At the rVV10 level, nevskite (BiSe) (space group P-3m1) (+1.5% strain along [1-100], no Poisson relaxation) shows an E_strain of 1.489 meV per atom and a uniaxial stress (tension positive) of 1.075 GPa.